First-principles data

* potassium dichloroargentate (No. 164): SCAN electron effective mass 0.39 m_e